Calculated properties

With LAK on r²SCAN geometries, we obtain for an O atom (bonded to 2 In and 1 Ga; to 3 In and 1 Ga without the defect; 3.29 Å from the defect) at an O vacancy holding one H (charge +1; as H on metal; the missing O was bonded to 2 In, 1 Ga and 1 Zn; nearest metals Zn at 2.1 Å, Ga at 2.2 Å, In at 2.6 Å, In at 2.7 Å and Ga at 3.3 Å) in amorphous InGaZnO4 of low density (4.75 g/cm³) (remark: such values missed their lab check; a learned potential made the glass) a C_Q (e²qQ/h) of ¹⁷O of 2.16 MHz.